Computed values

Ir2NiCu2Al3 in No. 35, neutral H interstitial, 32-atom cell by DFT-PBEsol -> density of states within about 0.4 eV of the Fermi level 0.505 states/eV per atom
Mo4S7Te in Cm, neutral S vacancy (site 4 of 7), 24-atom cell, from the pure elements by optB88-vdW (remark: doubtful: it includes the strain energy of another functional's geometry) -> formation energy 3.04 eV
germanium disulfide (GeS2) in No. 43, (010) slab, 15.0 Å film by DFT-r2SCAN -> surface energy 0.30 J/m2
CZTS (Cu2ZnSnS4) in No. 121, substitutional Se on the Cu site, 1 in 10 by DFT-r2SCAN -> substitution energy 2.61 eV
CuCdAlS3(010) surface in No. 8, 7.6 Å film by HISS (remark: doubtful: it includes the strain energy of another functional's geometry) -> surface energy 0.49 J/m2
RuO2 in Pa-3 by PBEsol+SOC -> density of states within about 0.4 eV of the Fermi level 0.546 states/eV per atom
YSO in No. 64 by DFT-HSE06 -> calculated widest gap near the Fermi level 2.166 eV, calculated gap between filled and empty levels 2.166 eV
VIr3 in P63/mmc, (0001) surface, 4.3 Å film by DFT-HSE06 (remark: doubtful: it includes the strain energy of another functional's geometry) -> surface energy 2.83 J/m2
AgGaP2Se6 in No. 5 by rev-vdW-DF2 -> formation energy -0.18 eV/atom
Ti5Ir6Zn(001) surface in No. 71, 12.3 Å film by DFT (LDA) (remark: doubtful: it includes the strain energy of another functional's geometry) -> surface energy 3.15 J/m2
MnRh5Cu2 in I4/mmm, (100) surface, 9.4 Å film by DFT-PBEsol -> density of states within about 0.2 eV of the Fermi level 1.306 states/eV per atom, spin polarisation near the Fermi level 27.68 %, largest spin moment on one atom 3.462 μB
ScHf2N3 in No. 164 by SOGGA -> density of states within about 0.2 eV of the Fermi level 0.250 states/eV per atom
CrNi3 in No. 194, neutral Ni vacancy, 24-atom cell, Ni-rich by vdW-DF-cx (remark: doubtful: it includes the strain energy of another functional's geometry) -> formation energy 2.22 eV
Ag2CdP2S6 in C2/c, sheet, 2 layers by HSE03 -> electron affinity 3.81 eV
ordered InTe0.25S0.75 in No. 42 by PET-MAD-S 1.6 (machine-learned potential) (remark: doubtful: the cell and its end members may not have kept one structure) -> energy of mixing from InTe and InS in the I4/mcm structure 23.47 meV/atom
lead(II) oxide (PbO) in No. 186, ultrathin sheet, 1 layer by vdW-DF-cx -> ionization potential 4.49 eV